Formula; Space group; System; Theory; Result
monoclinic MgAl4V3B4O16; Pm, #6; -; r2SCAN+U; computed band gap 3.30 eV
cubic Fe2RuPd; Fm-3m, #225; (110) facet; DFT-r2SCAN; surface energy 2.15 J/m2
monoclinic Fe2OF4; P2_1/c, #14; transition: Néel; HSE06 fit to orders, Monte Carlo; Néel temperature by the fit to orders in HSE06 244 K
monoclinic LiAgF4; C2/m, #12; (11-1) facet; DFT-r2SCAN; ionization energy 8.92 eV
triclinic CmPS3; P-1, #2; -; r2SCAN+rVV10; volume 24.5 Å³/atom
Cu2O2(SeO4); C2/c; -; r2SCAN+rVV10; net moment 0.00 μB/atom
MgScZrN3; P3m1; -; DFT-r2SCAN; "shear modulus 132 GPa; Young's modulus 322 GPa"
trigonal Th5IrGa3P3; P3m1, #156; -; DFT-r2SCAN; energy of formation -1.24 eV/atom